Calculations on a neutral As-site vacancy (site 1 of 3) in In5AlAs6 [P31m, trigonal] (relative to the pure elements, supercell of 36 atoms) with r2SCAN+D3(BJ)-ATM (remark: doubtful) yield a formation enthalpy of 3.12 eV.
Calculations on a neutral S self-interstitial in La6As2SeS3 [C2/m, monoclinic] (relative to the pure elements, supercell of 36 atoms) with WC (remark: doubtful: it includes the strain energy of another functional's geometry) yield a formation enthalpy of -0.47 eV.
With MACE-MPA-0 (machine-learned potential), we obtain for a neutral Se-on-Pb antisite defect (next to 2 S and 4 Te) in Pb5SSe2Te2 [Immm, orthorhombic] (relative to the pure elements, supercell of 30 atoms) a formation enthalpy of 1.57 eV.
With LDA, we obtain for a neutral C interstitial in LaAuAs [P3m1, trigonal] (relative to the pure elements, supercell of 27 atoms) (remark: doubtful: it includes the strain energy of another functional's geometry) a formation enthalpy of 2.12 eV.
With PET-MAD-S 1.6 (machine-learned potential), we obtain for a neutral Zn self-interstitial in Ra2ZnBi2 [C2/c, monoclinic] (relative to the pure elements, supercell of 30 atoms) a formation enthalpy of 0.98 eV.
With r2SCAN, we obtain for a neutral Al-on-Ni antisite defect (6-fold site) in Ni2CuAl5 [R3m, rhombohedral] (relative to the pure elements, supercell of 32 atoms) a formation enthalpy of 1.17 eV.
With HSE06, we obtain for a neutral Mo vacancy (site 2 of 3) in WMo3N2 [P-4m2] (24-atom cell, from the pure elements) (remark: doubtful: it includes the strain energy of another functional's geometry) a formation enthalpy of 1.53 eV.
With PBEsol, we obtain for a neutral S-on-Bi antisite defect in MnBiS2Cl [Pnma, orthorhombic] (relative to the pure elements, supercell of 40 atoms) (remark: not the ground state) a formation enthalpy of 1.74 eV.
Calculations on a neutral Ni-on-Mn antisite in MnNi3 [I4/mmm] (32-atom cell, Mn-rich) with r2SCAN (remark: not the ground state) yield a formation enthalpy of 0.66 eV.
Calculations on a neutral Mo-on-Pt antisite in NbMo2Pt [P42/mmc] (32-atom cell, from the pure elements) with optPBE-vdW (remark: doubtful: it includes the strain energy of another functional's geometry) yield a formation enthalpy of 0.79 eV.
Calculations on a neutral N-site vacancy (site 1 of 2) in Ga5AlN2P4 [Cm, monoclinic] (relative to the pure elements, supercell of 36 atoms) with LDA (remark: doubtful: it includes the strain energy of another functional's geometry) yield a formation enthalpy of 2.40 eV.
With r2SCAN, we obtain for a neutral Ga-on-Mg antisite defect in Mg2Pt9Ga [P4/mmm, tetragonal] (relative to the pure elements, supercell of 24 atoms) a formation enthalpy of 0.67 eV.